1. ordered In0.25Ga0.75Sb in P-43m: r²SCAN (remark: doubtful: it includes the strain energy of another functional's geometry) InSb–GaSb mixing energy (F-43m endmembers as reference) 15.74 meV/atom
2. CuAu-ordered In0.5Ga0.5Sb: LDA InSb–GaSb mixing energy (F-43m endmembers as reference) 15.49 meV/atom